When CdNZnZr4 (P-1) is calculated with MACE-MPA-0 (machine-learned potential) (remark: without LO-TO splitting), the highest-frequency Γ mode without LO–TO splitting is 475 cm^-1. When V7Ir (Im-3m) is calculated with DFT-HSE06 (remark: without LO-TO splitting), the highest-frequency Γ mode without LO–TO splitting is 314 cm^-1. We ran SevenNet-0+D3(BJ) (machine-learned potential) on XeBr2 (I4/mmm) (remark: doubtful: it relaxed to a cell whose proportions differ from the given one's by over 8%; without LO-TO splitting) and found that its highest-frequency Γ mode without LO–TO splitting is 351 cm^-1. We ran SevenNet-l3i5 (machine-learned potential) on BaCu3O4 (Pm-3n) (remark: without LO-TO splitting) and found that its highest-frequency Γ mode without LO–TO splitting is 535 cm^-1.